ordered In0.5GaAl0.5O3 in No. 148, (11-20) slab, film 5.2 angstroms in thickness by HSE06 → calculated band gap 3.71 eV
Mg2YCu2Ge2 in No. 166, (11-20) slab, film 4.2 angstroms in thickness by LDA → work function 4.09 eV
ZrMoSi in No. 62, (0 1 0) slab, film 5.2 angstroms in thickness by r²SCAN → surface energy 2.66 J/m²
Bi4STe4Se in Cm by rev-vdW-DF2 → formation energy -0.28 eV per atom
Mg6La3Zn3AsP8 in P321, far pair by DSH+SOC → calculated widest gap near the Fermi level 1.090 eV, calculated gap between filled and empty levels 1.090 eV
AgPS4 in P-1, neutral S vacancy (site 2 of 4), 36-atom cell by r²SCAN+D4 → largest spin moment on one atom 0.000 μB
La2Ni4GeP3 in No. 99, neutral P antisite on the Ni site (next to 2 Ge and 2 P), 30-atom host supercell by HSE06 → density of states within about 0.4 eV of the Fermi level 0.281 states/eV per atom
CaSnO3, (110)-oriented slab, around 12 Å in thickness, indices relative to the ordered structure's axes, outermost Ca exchanged for Sr by HISS (remark: doubtful: the cells may differ in a second way, such as a distortion that only some of them made, so their differences needn't come from the stated change) → calculated smallest direct gap 4.361 eV